Simulation summary

Task: estimate the PBE+D3(BJ) result for substitutional copper on the zinc site in chalcopyrite ZnGeAs<sub>2</sub> (12.5% Cu substitution).
Answer: calculated electronic gap between occupied and empty levels 0.000 eV

Task: estimate the r²SCAN result for Ca<sub>3</sub>SrSi<sub>8</sub> [C222, #21].
Answer: formation enthalpy -0.40 eV/atom

Task: estimate the PBE+D3(BJ) result for a neutral copper vacancy in CuSn<sub>3</sub>O<sub>4</sub> [P4mm, #99] (32-atom supercell, referenced to the pure elements).
Answer: formation energy 0.51 eV

Task: estimate the GGA-PBEsol result for the (001) surface plane of Pt<sub>2</sub>Nb [Immm, #71] (d<sub>slab</sub> = 8.5 Å).
Answer: average nearest-neighbor distance 2.757 Å, height difference between the highest and lowest nuclei in the film 6.881 Å and minimum interatomic distance 2.751 Å

Task: estimate the GGA-PBEsol result for substitutional antimony on the molybdenum site in MoNbN<sub>2</sub> [Pmm2, #25] (25% Sb substitution).
Answer: lattice parameter along the a axis 2.908 Å, length of lattice vector b 2.931 Å, lattice parameter c 5.053 Å, average distance from the dopant site to its 6 nearest neighbors 2.365 Å and relative change in volume per atom 4.954 %

Q: What does GGA-PBEsol give for alpha-MoB2 [P6/mmm]?
A: The near-Fermi-level density of states (DOS, window half-width ≈ 0.2 eV) is 0.482 states/eV per atom and the ⟨v<sub>F</sub>⟩ is 6.579 10⁵ m/s.

Q: What does LAK give for substitutional silicon on the aluminum site (next to 4 Ag and 8 Al) in Al<sub>3</sub>Ag [P4/mmm, #123] (doped with 16.7% silicon and biaxially strained by -1% in the (001) plane)?
A: The near-Fermi-level density of states (DOS, window half-width ≈ 0.4 eV) is 0.323 states/eV per atom.

Task: estimate the GGA-PBEsol result for substitutional antimony on the germanium site in Sn<sub>2</sub>CGe [P3m1, #156] (substituted fraction x = 1/9).
Answer: near-Fermi-level density of states (DOS, window half-width ≈ 0.4 eV) 0.250 states/eV per atom

Task: estimate the GGA-PBEsol result for the (111) surface of LuGa3 [Pm-3m] (4.8 Å film) (remark: doubtful).
Answer: near-Fermi-level density of states (DOS, window half-width ≈ 0.2 eV) 0.543 states/eV per atom

Task: estimate the GGA-PBEsol result for the (010) surface plane of Sb<sub>4</sub>Se<sub>3</sub>Te<sub>3</sub> [C2/m, #12] (d<sub>slab</sub> = 4.2 Å).
Answer: conduction band minimum below the vacuum level 3.73 eV

Q: What does DFT-LDA give for a freestanding sheet of MgP<sub>2</sub>SnS<sub>6</sub> [C2, #5] (1-layer)?
A: The calculated direct gap E<sub>g</sub>,dir is 2.341 eV.

Q: What does MACE-MPA-0 (machine-learned potential) give for GaNi<sub>2</sub>CeAs [I4mm, #107]?
A: The formation enthalpy is -0.68 eV/atom.

Q: What does MACE-MPA-0 (machine-learned potential) give for TiSiO<sub>4</sub> [Cmmm, #65]?
A: The VRH shear modulus G is 153.7 GPa, the E<sub>VRH</sub> is 382.3 GPa, the Voigt-Reuss-Hill Poisson ratio ν<sub>VRH</sub> is 0.244, the polycrystalline longitudinal sound velocity is 10.41 km/s, the S-wave velocity of the polycrystalline material is 6.061 km/s and the Debye temperature derived from elastic moduli is 953.4 K.

Q: What does GGA-PBEsol give for a neutral magnesium antisite on the scandium site in ScMg<sub>4</sub>Na [F-43m, #216] (24 atoms per supercell)?
A: The mean outward NN displacement Δr around the defect is 0.020 Å and the largest displacement magnitude among host-lattice atoms is 0.040 Å.

Q: What does GGA-PBE give for SiGeN<sub>2</sub>O [Cc, #9]?
A: The average distance from Ge to its 4 nearest neighbors is 1.826 Å and the average distance from Si to its 4 nearest neighbors is 1.720 Å.

Q: What does AM05 give for a neutral Mg-on-Sn antisite in MgCu4Sn [F-43m] (24-atom cell)?
A: The near-Fermi-level density of states (DOS, window half-width ≈ 0.4 eV) is 0.324 states/eV per atom.

Q: What does rev-vdW-DF2 give for a sheet of PtPdS4 [P2/m] (2 layers)?
A: The calculated band-gap energy is 0.25 eV.

Q: What does PET-OMAD-S (machine-learned potential) give for Sn<sub>3</sub>Si<sub>5</sub> [I-42m, #121]?
A: The highest Gamma-point phonon wavenumber of the calculated cell is 320.5 cm⁻¹.

Q: What does PBE+D3(BJ) give for GeSi2N4 [P21/m] (remark: doubtful: it includes the strain energy of another functional's geometry)?
A: The formation enthalpy is -0.84 eV/atom.

Task: estimate the GGA-PBEsol result for the (110) surface plane of GaSb (d<sub>slab</sub> = 8.8 Å).
Answer: ionisation energy 4.47 eV
In experiments on it, the ionisation energy is 4.79 eV (single crystal, (110) face, 1x1 surface).

Q: What does r²SCAN+rVV10 give for a freestanding sheet of 1T-CrTe<sub>2</sub> (2 ML)?
A: The total magnetic moment per atom is 0.87 μB/atom.

Q: What does HSEsol give for a neutral As vacancy (next to 2 Al and 2 In) in In3Al3As5Sb [Cm] (36-atom cell) (remark: doubtful: the step to a band edge, which was taken from another method's bands, may not hold here)?
A: The calculated largest gap near E<sub>F</sub> is 0.843 eV and the calculated electronic gap between occupied and empty levels is 0.000 eV.

Q: What does GFN1-xTB (tight binding) give for substitutional arsenic on the sulfur site (next to 2 Mo and 1 W) in MoW<sub>2</sub>NbS<sub>8</sub> [Pmm2, #25] (substituted fraction x = 1/32)?
A: The near-Fermi-level density of states (DOS, window half-width ≈ 0.4 eV) is 0.441 states/eV per atom.

Q: What does GGA-PBE give for a neutral oxygen vacancy in a sheet of PbO (36 atoms per supercell)?
A: The ionisation energy is 3.21 eV.